Simulation summary

* InZn2Hf2 (Cmmm, orthorhombic): r2SCAN unsigned quadrupole coupling constant (QCC) of Zn 8.16 MHz, frequency of the uppermost Zn NQR line 2.19 MHz, In-site V_zz 9.99 ×10²¹ V/m², η_Q(In) 0.82, unsigned quadrupole coupling constant (QCC) of In 186 MHz, frequency of the uppermost In NQR line 29.3 MHz
* CaGa2P2 (R-3m): r2SCAN unsigned quadrupole coupling constant (QCC) of Ga 26.6 MHz, frequency of the uppermost Ga NQR line 13.3 MHz, P-site V_zz -3.47 ×10²¹ V/m², η_Q(P) 0.00
* Al4MnLa (Cmcm, orthorhombic): r2SCAN unsigned quadrupole coupling constant (QCC) of Mn 24.8 MHz, frequency of the uppermost Mn NQR line 7.42 MHz
* PtNiCa2O6 (P21/c, monoclinic): r²SCAN+U unsigned quadrupole coupling constant (QCC) of Ni 5.80 MHz, frequency of the uppermost Ni NQR line 2.95 MHz
* AlAuNi2 (P4/mmm, tetragonal): r2SCAN unsigned quadrupole coupling constant (QCC) of Al 2.11 MHz, frequency of the uppermost Al NQR line 0.632 MHz
* VCrNaSe4 (Pm, monoclinic): r2SCAN unsigned quadrupole coupling constant (QCC) of Cr 2.53 MHz, frequency of the uppermost Cr NQR line 1.36 MHz, V-site V_zz 3.86 ×10²¹ V/m², η_Q(V) 0.36, unsigned quadrupole coupling constant (QCC) of V 4.85 MHz, frequency of the uppermost V NQR line 1.02 MHz
* Sc3RuAl3Sn2 (P-62m): r2SCAN unsigned quadrupole coupling constant (QCC) of Ru 5.79 MHz, frequency of the uppermost Ru NQR line 1.74 MHz, Al-site V_zz -3.27 ×10²¹ V/m², η_Q(Al) 0.23, unsigned quadrupole coupling constant (QCC) of Al 11.6 MHz, frequency of the uppermost Al NQR line 3.45 MHz
* In3RhMgSc (Pmma, orthorhombic): r2SCAN unsigned quadrupole coupling constant (QCC) of Mg 14.9 MHz, frequency of the uppermost Mg NQR line 4.47 MHz, Rh-site V_zz -4.05 ×10²¹ V/m², η_Q(Rh) 0.88
* BaPt2Cu (R-3m): r2SCAN unsigned quadrupole coupling constant (QCC) of Cu 25.1 MHz, frequency of the uppermost Cu NQR line 12.6 MHz
* RuIrZn (I4mm): r2SCAN unsigned quadrupole coupling constant (QCC) of Zn 11.9 MHz, frequency of the uppermost Zn NQR line 3.58 MHz
* Sc3NiAu2Zn3 (P-62m): r2SCAN unsigned quadrupole coupling constant (QCC) of Zn 4.11 MHz, frequency of the uppermost Zn NQR line 1.23 MHz
* SmRbO2 (R-3m, rhombohedral): r2SCAN unsigned quadrupole coupling constant (QCC) of O 0.270 MHz, frequency of the uppermost O NQR line 0.081 MHz
* CaAu4ZnGa2 (R-3m): r2SCAN unsigned quadrupole coupling constant (QCC) of Zn 7.39 MHz, frequency of the uppermost Zn NQR line 2.22 MHz, Ga-site V_zz 7.88 ×10²¹ V/m², η_Q(Ga) 0.00, unsigned quadrupole coupling constant (QCC) of Ga 32.6 MHz, frequency of the uppermost Ga NQR line 16.3 MHz
* Al3PdMg2 (P63/mmc, hexagonal): r2SCAN unsigned quadrupole coupling constant (QCC) of Pd 71.9 MHz, frequency of the uppermost Pd NQR line 21.6 MHz, Al-site V_zz 1.20 ×10²¹ V/m², η_Q(Al) 0.12, unsigned quadrupole coupling constant (QCC) of Al 4.24 MHz, frequency of the uppermost Al NQR line 1.27 MHz
* Sr4MnF10 (I4/m): r²SCAN+U unsigned quadrupole coupling constant (QCC) of Mn 0.266 MHz, frequency of the uppermost Mn NQR line 0.080 MHz
* Mo3Ta2Ti2 (C2/m, monoclinic): r2SCAN unsigned quadrupole coupling constant (QCC) of Ta 304 MHz, frequency of the uppermost Ta NQR line 63.8 MHz